First-principles data

Compound; Symmetry; Case; Theory; Remark; Result
VCrB2; Amm2, No. 38; under an applied pressure of 10 GPa; PBEsol; -; atomic volume 8.2 Å3/atom
TaAl2; Pmmn; -; MACE-MPA-0 (machine-learned potential); -; atomic volume 16.5 Å3/atom
CrAg3Te4; P-43m, No. 215; -; r2SCAN; -; "theoretical density 5.462 g/cc; mean nearest-neighbor separation 2.667 Å; a 6.458 Å; avg. NN distance at the Te site (4 neighbors) 2.713 Å"
LaLu3S8; P1, No. 1; -; r2SCAN; -; atomic volume 22.9 Å3/atom
Rb2ZnH4; I4/mmm; -; HSE06; -; formation energy per atom -0.11 eV atom⁻¹
CdZnSi2As4; I-4, No. 82; -; TPSS; -; hole effective mass (harmonic mean over directions) 0.173 mₑ
Cd4SeTe3; Pm, No. 6; under biaxial strain of -0.5% in the (001) plane; PBEsol; -; atomic volume 32.4 Å3/atom
AgGa2Al5; Fmmm, No. 69; -; LDA; -; density of states within about 0.2 eV of the Fermi energy 0.327 states/eV per atom
MnCo2Pb; Fm-3m, No. 225; -; PBEsol+SOC; -; "density of states within about 0.2 eV of the Fermi energy 0.406 states/eV per atom; largest on-site spin moment 3.280 Bohr magnetons; maximum on-site orbital magnetic moment (absolute value) 0.044 Bohr magnetons"
Y2InGa; Amm2, No. 38; -; PBEsol; without LO-TO splitting; highest Γ-point phonon frequency 184 cm^-1
In4AsP3; Pm-3m, No. 221; +2% uniaxial strain parallel to [110]; HSE06; -; computed bandgap 0.00 eV
Zn2Ge2P3Sb; C2, No. 5; -; r2SCAN; -; lowest optical-branch frequency at the BZ center (negative for an imaginary mode) 82.42 cm^-1